Computed values

Calculations on the reaction Ru(Me-amd)2(CO)2* → Ru(CH3NC(CH3)NCH2)(Me-amd)(CO)2* + H* on Ru(0001) precovered with 10.1 H per nm² (1.59 nm² cell, Me-amd: N,N'-dimethylacetamidinate) with rev-vdW-DF2 (remark: this method missed its lab check on clean surfaces' barriers; the search may have missed a lower arrangement of the layer) yield an activation barrier from the adsorbed reactant of 0.83 eV. Calculations on the reaction Mo(CH2CHCH2)Cp(CO)2* → Mo(cyclo[CCHCHCHCH])(CH2CHCH2)(CO)2* + H* on Mo(110) precovered with 2.9 CH2CHCH2 per nm² (1.75 nm² surface supercell) with rev-vdW-DF2 (remark: this method missed its lab check on clean surfaces' barriers; the layer rearranges into a higher form than its reference, and a lower one may exist; an adsorbed state may be short-lived; the search may have missed a lower arrangement of the layer) yield an activation barrier from the adsorbed reactant of 1.03 eV. Calculations on the reaction RhO(CH2CHCH2)* → Rh(CH2CHCH2)* + O* on Rh(211) with RPBE//rev-vdW-DF2 yield an activation barrier from the adsorbed reactant of 0.33 eV.